DFT results

formula, symmetry, system, method, remark, result
PtPb4, P4/nbm, r2SCAN structure, r²SCAN with spin–orbit coupling + Boltzmann transport with a constant relaxation time, the same calculation in r2SCAN missed its lab check on Hall coefficients for a constant mean free path; the mean Hall coefficient's sign depends on the scattering that is assumed, "low-field Hall coefficient R0 for H ∥ a at T = 295 K 1.49 ×10⁻¹⁰ m³/C; low-field ordinary RH (295 K, H ∥ c) -3.35 ×10⁻¹⁰ m³/C; ordinary ⟨RH⟩ (295 K, B → 0, orientation average) -0.121 ×10⁻¹⁰ m³/C"
gas-phase ion-pair formation e⁻ + SiMe2(OMe)2 → SiMe(OMe)2⁺ + CH3⁻ + e⁻, -, -, PBE0-D3(BJ)//ωB97X-D3(BJ), not checked against measurements, thermodynamic threshold energy at 0 K 10.00 eV
O-vacancy defect near the interface of an amorphous ZrO2 film on amorphous Al2O3, -, "3.1 Å into the amorphous ZrO2 from interface 2, at a site bonded to 2 Zr, Fermi level at the VBM of amorphous ZrO2, against O2 molecules", HISS, one site in one model; a lower structure may be missing; not checked against measurements, E_f (q = +2) -2.62 eV
the gas-phase ion-pair formation e⁻ + TeCl(SH) → TeCl⁺ + SH⁻ + e⁻, -, -, PBE0-D3(BJ)//ωB97X-D3(BJ), not checked against measurements, thermodynamic threshold energy at 0 K 8.92 eV
"SiH(CH3)3 + SiH4 → CH3SiH(CH3)SiH3 + CH4 (silylation, gas phase)", -, -, transition-state theory with Eckart tunneling on ωB97M-V//ωB97X-D3(BJ), not checked against measurements, base-10 logarithm of the high-pressure-limit probability of reaction per collision at 100 °C -48.0; base-10 logarithm of the high-pressure-limit probability of reaction per collision at 200 °C -38.6; base-10 logarithm of the high-pressure-limit probability of reaction per collision at 300 °C -32.5; base-10 logarithm of the high-pressure-limit probability of reaction per collision at 400 °C -28.1
an isolated pair of neutral Sc and La atoms, -, "lowest electronic state found, relative to the separate atoms", scalar-relativistic PBE0, not checked against measurements, interaction energy ΔE_int at 1.3 Å 49.63 eV; interaction energy ΔE_int at 1.4 Å 33.03 eV; interaction energy ΔE_int at 1.5 Å 21.84 eV; interaction energy ΔE_int at 1.6 Å 14.16 eV; interaction energy ΔE_int at 1.8 Å 5.079 eV; interaction energy ΔE_int at 2 Å 0.736 eV
"SO2 adsorbed on bare NiSi(010), in the setting Pnma, whose b is the shortest axis", -, "coverage 0.89 per nm², intact", vdW-DF2, "not checked against measurements; the thin slab distorts; the surface is metastable, as it has a lower form", ΔE_ads (negative means binding) -2.36 eV
the gas-phase reaction Mo(acac)3 + NH3 → Mo(NH2)(acac)2 + Hacac, -, acac: acetylacetonato, PBE0-D3(BJ), not checked against measurements; the saddle lies below the separated products; the barrier from the reactants' complex may be much higher, "single-step enthalpy barrier at 298 K from separated reactants 124.3 kJ mol⁻¹; Eyring activation entropy of one step at 298 K and 1 bar, with separated reactants as reference -135 J/(mol K)"
"hydroxylated monoclinic HfO2(-111), with 2.3 terminal OH and 2.3 bridging OH per nm²", -, "band of the Hf-Cl stretch of Cl bonded to Hf (one mode per cell) at the reacting site after the step (O)2HfCl2* + H2O → (O)2HfCl(OH)* + HCl (earlier: HfCl4 binds at O-H and loses Cl as HCl, then the grafted group loses Cl as HCl to another O-H), 1.3 nm² cell", PBEsol, the product may have lower forms, ⟨d⟩ of the stretching bonds 2.353 Å
InGaZnO4 in a low-density amorphous state at 5.53 g/cm³, -, "O atom (bonded to 2 In, 1 Ga and 1 Zn; 3.40 Å from the defect) at interstitial H (charge +1; as a hydroxyl; nearest metals Ga at 2.3 Å, In at 2.8 Å, In at 2.9 Å, In at 3.2 Å and In at 3.3 Å)", HSE06 on r²SCAN geometries, such values missed their lab check; a learned potential made the glass, nuclear quadrupole coupling constant C_Q of ¹⁷O 4.05 MHz
dissociation of gaseous SrS into Sr and S atoms, -, -, ωB97M-V//ωB97X-D3(BJ), not checked against measurements, "bond strength (BDE, 0 K) 3.37 eV"
"H-covered Ru(0001) (θ = 1 ML, fcc sites)", -, "surface Ru atom (bonded to 2 H and 9 Ru, and to S of the adsorbate; 0.1 Å above the adsorbate-free surface's top heavy atom; one of 3 alike) beside reacted COS (turned into CHOS (with H from the slab, on Ru)), coverage 0.99 per nm²", r²SCAN on r²SCAN+rVV10 geometries, other products may be lower, initial-state Bader charge of Ru (no core hole) 0.20 e; Bader charge of Ru with the core hole (hole charge included) -0.12 e; spread of the Ru 3d5/2 initial-state shifts across like atoms (highest minus lowest) 0.11 eV